tetragonal Ag4 Cu1 La5 (P4/mmm, #123), (101) surface, 7.2-Å-thick slab by vdW-DF-cx -> electronic DOS in a window of about ±0.2 eV centered on the Fermi energy 1.312 states/eV per atom
rhombohedral Cr3 Fe1 Mo2 (R-3m, #166), neutral C interstitial, cell size N_atoms = 24 by HSE06 -> electronic DOS in a window of about ±0.4 eV centered on the Fermi energy 0.693 states/eV per atom
monoclinic Ag2 Ge1 Si3 Sn2 Te8 (C2/m, #12) by SevenNet-l3i5 (machine-learned potential) -> Hill-averaged shear modulus GH 23.00 GPa, VRH Young's modulus 58.60 GPa, maximum phonon frequency at Γ (simulation cell) 197.2 cm⁻¹, ΔH_mix relative to AgSnGe2Te4 (P2/m) and AgSnSi2Te4 (P2/m) -1.087 meV/atom, Poisson's ratio (Voigt–Reuss–Hill average) 0.274, aggregate compressional wave velocity VP 3.438 km/s
Pt4Ag2Se5S (Cm) by WC (remark: doubtful: it includes the strain energy of another functional's geometry) -> ΔH_mix relative to Pt2AgSe3 (P-3m1) and Pt2AgS3 (P-3m1) 3.276 meV/atom
hexagonal lithium chloride (P6_3/mmc, #194), neutral vacancy on the Cl sublattice, cell size N_atoms = 48 by WC -> total magnetic moment per cell 1 Bohr magnetons, maximum local spin moment 0.015 Bohr magnetons
C14 YOs2 (P6_3/mmc, #194), Ca incorporated on the Y sublattice, dopant: Ca, 25% by rSCAN -> electronic DOS in a window of about ±0.4 eV centered on the Fermi energy 0.873 states/eV per atom
rhombohedral Br6 Cs2 Hg1 Sn1 (R-3, #148) by mBEEF (remark: doubtful: it includes the strain energy of another functional's geometry) -> E_f -1.3 eV atom⁻¹
Zr5NbC6 (C2/m) by r²SCAN+SOC -> calculated bandgap 0.0 eV
orthorhombic Cu3 Mg2 Pd3 (Pmmm, #47) by TM -> electronic DOS in a window of about ±0.4 eV centered on the Fermi energy 0.257 states/eV per atom
Ti3PtSi4 (Pm), neutral Si vacancy (site 3 of 4), 32-atom cell by vdW-DF2 -> electronic DOS in a window of about ±0.4 eV centered on the Fermi energy 0.628 states/eV per atom
tetragonal Au4 Pt1 Y5 (P4/mmm, #123), (110) surface, 10.0-Å-thick slab by HSE06 -> calculated bandgap 0.0 eV
A15 niobium-germanium, Sn incorporated on the Nb sublattice, substituted fraction x = 1/24 by optB88-vdW (remark: doubtful: it includes the strain energy of another functional's geometry) -> substitutional energy 0.7 eV
Ni2 P2 Ta1, (11-20) slab, approximately 15 Å thick, indexed in the unit cell of the ordered structure by LDA -> electron work function 5.0 eV
cubic Ir7 Nb1 (Fm-3m, #225), Ag incorporated on the Ir sublattice (next to 12 Ir), substituted fraction x = 1/28 by r²SCAN+SOC (remark: doubtful: it includes the strain energy of another functional's geometry) -> substitutional energy 1.1 eV
tetragonal Ag1 Cr4 Mn1 Se8 (I-4m2, #119), Sb incorporated on the Se sublattice (next to 3 Cr and 1 Mn), substituted fraction x = 1/16 by r2SCAN -> lattice parameter along the a axis 7.563 Å, c 10.70 Å, doped-site bond distance d_avg, averaged over the 4 nearest neighbours 2.726 Å, atomic volume change ΔΩ/Ω0 1.038 %
tetragonal Cu1 Si1 Y1 (P4/nmm, #129), neutral vacancy on the Si sublattice, cell size N_atoms = 24 by r2SCAN -> mean outward displacement of first-shell atoms from the defect site 0.034 Å, maximum displacement of a host atom from its unrelaxed position 0.116 Å